Simulation summary

PBEsol gives a neutral Gd vacancy in GdMnSi (P4/nmm) (24-atom cell, from the pure elements) an energy of formation of 3.47 eV.
PBEsol gives the V(Mn)^{0} defect (next to 6 Mn) in Nb3Mn8Si (P3m1, trigonal) (36-atom cell, from the pure elements) an energy of formation of 2.12 eV.
HSE06 predicts that the V(Zn)^{0} defect in SnZnSe2 (Pmmn, orthorhombic) (32-atom cell, from the pure elements) (remark: doubtful: it includes the strain energy of another functional's geometry) has an energy of formation of 1.78 eV.
r²SCAN gives the In(Cr)^{0} defect in InCrO3 (R-3, rhombohedral) (40-atom cell, from the pure elements) an energy of formation of 1.75 eV.
r2SCAN+rVV10 gives the V(S)^{0} defect (site 2 of 4) in SnPt2S4Se2 (P3m1, trigonal) (36-atom cell, from the pure elements) (remark: doubtful: it includes the strain energy of another functional's geometry) an energy of formation of 2.16 eV.
r²SCAN predicts that the V(S)^{0} defect in ordered PbS0.5Te0.5 (P-1, triclinic) (32-atom cell, from the pure elements) (remark: doubtful) has an energy of formation of 2.32 eV.
HSE06 gives the V(Zn)^{0} defect (site 1 of 2) in MgSnZn2O4 (Cm, monoclinic) (32-atom cell, from the pure elements) (remark: doubtful: it includes the strain energy of another functional's geometry) an energy of formation of 1.55 eV.
HSE06 predicts that a neutral Ta-on-W antisite in Ta5W2 (R-3m) (28-atom cell, W-rich) (remark: doubtful: it includes the strain energy of another functional's geometry) has an energy of formation of 0.37 eV.
PET-OMat-S (machine-learned potential) gives the Se(S)^{0} defect (3-fold site) in Mg3Pb3S4Se2 (C2, monoclinic) (36-atom cell, from the pure elements) an energy of formation of 0.17 eV.
PBEsol gives the V(Ge)^{0} defect (site 1 of 4) in Sn3Ge4Si5 (P1, triclinic) (24-atom cell, from the pure elements) an energy of formation of 1.22 eV.
HSE06 predicts that the Al(i)^{0} defect in Ag7Al (Fm-3m, cubic) (32-atom cell, Al-rich) (remark: doubtful: it includes the strain energy of another functional's geometry) has an energy of formation of 1.87 eV.
PET-OMAD-S (machine-learned potential) gives the Sb(As)^{0} defect in Y8SbAs3Te4 (R-3m, rhombohedral) (32-atom cell, from the pure elements) an energy of formation of 0.92 eV.
PBEsol predicts that a neutral C vacancy (site 3 of 8) in HfSiC2 (P3m1) (48-atom cell, from the pure elements) has an energy of formation of 2.86 eV.
PBEsol gives a neutral Zr-on-Hf antisite (next to 4 C and 2 N) in Hf5ZrC3N3 (Amm2) (24-atom cell, from the pure elements) an energy of formation of 0.09 eV.
HSE06 predicts that a neutral C vacancy (site 2 of 3) in Hf3Ta2C5 (C2/m) (30-atom cell, from the pure elements) (remark: doubtful: it includes the strain energy of another functional's geometry) has an energy of formation of 0.85 eV.
r²SCAN gives a neutral Ga vacancy (site 2 of 3) in InGa5As6 (P-4m2) (24-atom cell, from the pure elements) an energy of formation of 3.82 eV.
r²SCAN predicts that the In(Y)^{0} defect (site 5 of 5) in ordered Y3In0.75Al0.25 (P4/mmm, tetragonal) (32-atom cell, from the pure elements) has an energy of formation of -0.86 eV.
HSE06 gives the V(Sb)^{0} defect (site 1 of 5) in In5Ga2As2Sb5 (R3m, rhombohedral) (42-atom cell, from the pure elements) (remark: doubtful: it includes the strain energy of another functional's geometry) an energy of formation of 2.35 eV.
vdW-DF-C09 gives the V(S)^{0} defect (site 3 of 4) in SrAs2S4 (P1, triclinic) (35-atom cell, from the pure elements) (remark: doubtful: it includes the strain energy of another functional's geometry) an energy of formation of 0.94 eV.
PBEsol predicts that the V(La)^{0} defect in LaFe (P6_3/mmc, hexagonal) (32-atom cell, Fe-rich) has an energy of formation of 3.07 eV.
PBEsol gives a neutral F vacancy (next to 1 Cl and 5 Cs) in Cs2BrClF2 (I4mm) (30-atom cell, from the pure elements) an energy of formation of 2.78 eV.
r²SCAN gives the V(Zn)^{0} defect (4-fold site) in MgLa2Zn3Al4 (P-4m2, tetragonal) (30-atom cell, from the pure elements) an energy of formation of 2.32 eV.
r²SCAN gives the V(La)^{0} defect (next to 9 Te) in La4SbTe7 (P-4m2, tetragonal) (24-atom cell, from the pure elements) an energy of formation of 6.23 eV.
LDA predicts that the N(C)^{0} defect (site 1 of 2) in Ti2CN (P-1, triclinic) (24-atom cell, from the pure elements) (remark: doubtful: it includes the strain energy of another functional's geometry) has an energy of formation of -2.49 eV.